First-principles data

Formula	Symmetry	Method	Result
Pt2PaTh	P2_1/c, #14	PET-MAD, harmonic, on a structure that the potential relaxed and DFT didn't	MLIP-predicted lowest ω_opt(Γ) (< 0 if imaginary) 38 cm⁻¹; highest zone-centre mode wavenumber from an ML force field neglecting LO/TO splitting 132 cm⁻¹; lowest cell-doubling zone-boundary phonon frequency (MLIP, imaginary modes shown as negative) 24 cm⁻¹; MLIP minimum phonon frequency ω_min (negative if imaginary, otherwise 0) 0 cm⁻¹; highest phonon wavenumber calculated with a machine-learning force field 133 cm⁻¹; average phonon frequency from a machine-learning interatomic potential 88 cm⁻¹
LuHBr2	R3m, #160	r2SCAN+rVV10	total magnetic moment per atom 0.00 μ_B/atom
Hg2Mg	I4/mmm, #139	PBEsol with the coupling to phonons	Sommerfeld constant γ 2.75 mJ/(mol K²)
silver diphosphide	P2_1/c, #14	DD-r2SCANH with spin-orbit coupling	offset of the lowest direct gap above the band gap computed with DD-r²SCANH 0.06 eV